First-principles data

r2SCAN gives an O atom (bonded to 1 Ga and 2 Zn; 2.69 Å from the defect) at an O vacancy holding one H (charge -1; as H on metal; the missing O was bonded to 2 Ga and 2 Zn; nearest metals Ga at 1.3 Å, Zn at 1.8 Å, Zn at 2.0 Å, Zn at 3.1 Å and Ga at 3.6 Å) in amorphous In-Ga-Zn-O (In:Ga:Zn = 1:3:6) (remark: such values missed their lab check; a learned potential made the glass; metals trap two of the electrons, and in HSE06 such forms are almost never as stable as charge +1; includes a lasting rearrangement of the glass) a C_Q(¹⁷O) of 5.59 MHz and a quadrupolar asymmetry parameter ηQ of 0.48.
r2SCAN predicts that an O atom (bonded to 1 In and 2 Ga; 3.45 Å from the defect) at interstitial H (charge +1; as a hydroxyl; nearest metals Zn at 2.6 Å, In at 2.6 Å, In at 2.7 Å, Ga at 3.4 Å and Ga at 3.4 Å) in amorphous InGaZnO4 (cooled at 270 K/ps) (remark: such values missed their lab check; a learned potential made the glass) has a C_Q(¹⁷O) of 4.93 MHz and a quadrupolar asymmetry parameter ηQ of 0.60.
LAK on r2SCAN geometries gives an O atom (bonded to 3 Ga; to 4 Ga without the defect; 3.76 Å from the defect) at an O vacancy (charge 0; the missing O was bonded to 3 Ga; nearest metals Ga at 1.7 Å, Ga at 1.9 Å, Ga at 3.1 Å, Ga at 3.2 Å and Ga at 3.7 Å) in amorphous Ga2O3 (remark: such values missed their lab check; a learned potential made the glass; includes a lasting rearrangement of the glass) a C_Q(¹⁷O) of 3.54 MHz.
HSE06 on r2SCAN geometries predicts that an O atom (bonded to 1 In and 3 Zn; 3.05 Å from the defect) at an O vacancy holding two H (charge 0; as two H on metals; the missing O was bonded to 1 In and 2 Zn; nearest metals Zn at 2.2 Å, In at 2.2 Å, Zn at 2.4 Å, In at 2.9 Å and Zn at 3.2 Å) in amorphous In-Ga-Zn-O (In:Ga:Zn = 2:1:3) (remark: such values missed their lab check; a learned potential made the glass; the sign means little, as η is near 1) has a C_Q(¹⁷O) of 1.68 MHz.
LAK on r2SCAN geometries predicts that an O atom (bonded to 2 In and 1 Zn; 2.80 Å from the defect) at an O vacancy holding one H (charge +1; as H on metal; the missing O was bonded to 1 In, 1 Ga and 1 Zn; nearest metals Ga at 1.8 Å, In at 2.0 Å, Zn at 2.8 Å, In at 3.4 Å and Zn at 3.7 Å) in amorphous In-Ga-Zn-O (In:Ga:Zn = 5:1:6) (remark: such values missed their lab check; a learned potential made the glass) has a C_Q(¹⁷O) of 4.02 MHz.
HSE06 on r2SCAN geometries gives an O atom (bonded to 2 In and 1 Ga; 3.21 Å from the defect) at interstitial H (charge -1; as a hydroxyl; nearest metals In at 2.6 Å, Ga at 2.6 Å, In at 2.6 Å, Ga at 2.9 Å and Ga at 3.3 Å) in amorphous In-Ga-Zn-O (In:Ga:Zn = 1:2:1) (remark: such values missed their lab check; a learned potential made the glass; metals trap two of the electrons, and in HSE06 such forms are almost never as stable as charge +1; includes a lasting rearrangement of the glass) a C_Q(¹⁷O) of 5.26 MHz.
LAK on r2SCAN geometries predicts that an O atom (bonded to 3 In and 1 Ga; 2.92 Å from the defect) at an O vacancy holding one H (charge +1; as H on metal; the missing O was bonded to 4 In; nearest metals In at 2.0 Å, In at 2.3 Å, In at 2.6 Å, In at 2.7 Å and Ga at 3.4 Å) in amorphous In-Ga-Zn-O (In:Ga:Zn = 10:1:1) (remark: such values missed their lab check; a learned potential made the glass; the sign means little, as η is near 1) has a C_Q(¹⁷O) of -0.59 MHz.
LAK on r2SCAN geometries predicts that an O atom (bonded to 4 Zn at 1.94 to 2.01 Å) in amorphous In-Ga-Zn-O (In:Ga:Zn = 1:1:2) (defect-free quenched configuration #3) (remark: such values missed their lab check; a learned potential made the glass; the sign means little, as η is near 1) has a C_Q(¹⁷O) of -1.62 MHz.
r2SCAN predicts that an O atom (bonded to 4 In; 3.61 Å from the defect) at an O vacancy (charge 0; the missing O was bonded to 2 In and 1 Ga; nearest metals Ga at 1.7 Å, In at 1.9 Å, In at 2.0 Å, Ga at 3.7 Å and In at 3.7 Å) in amorphous In-Ga oxide (In:Ga = 1:1) (remark: such values missed their lab check; a learned potential made the glass; the structure isn't a minimum in HSE06) has a C_Q(¹⁷O) of -3.26 MHz and a quadrupolar asymmetry parameter ηQ of 0.20.
LAK on r2SCAN geometries predicts that an O atom (bonded to 4 Zn; 3.58 Å from the defect) at an O vacancy (charge 0; the missing O was bonded to 1 In and 3 Zn; nearest metals Zn at 1.6 Å, Zn at 1.7 Å, In at 2.2 Å, Zn at 2.6 Å and Zn at 3.1 Å) in amorphous In-Zn oxide (In:Zn = 1:5) (remark: such values missed their lab check; a learned potential made the glass) has a C_Q(¹⁷O) of 2.48 MHz.
LAK on r2SCAN geometries gives an O atom (bonded to 4 In; 3.36 Å from the defect) at an O vacancy holding one H (charge +1; as H on metal; the missing O was bonded to 3 In and 1 Ga; nearest metals In at 2.2 Å, In at 2.2 Å, In at 2.3 Å, Ga at 2.4 Å and In at 3.1 Å) in amorphous In-Ga-Zn-O (In:Ga:Zn = 4:1:1) (remark: such values missed their lab check; a learned potential made the glass) a C_Q(¹⁷O) of 3.20 MHz.
r2SCAN predicts that an O atom (bonded to 3 In and 1 Zn; 3.51 Å from the defect) at interstitial H (charge -1; as a hydroxyl; nearest metals Zn at 2.7 Å, In at 2.7 Å, In at 2.8 Å, Zn at 2.8 Å and In at 3.0 Å) in amorphous In-Zn mixed oxide with a molar In-to-Zn ratio of 1:1 (remark: such values missed their lab check; a learned potential made the glass; it may ionize in a larger cell; metals trap two of the electrons, and in HSE06 such forms are almost never as stable as charge +1; includes a lasting rearrangement of the glass) has a C_Q(¹⁷O) of 2.34 MHz and a quadrupolar asymmetry parameter ηQ of 0.44.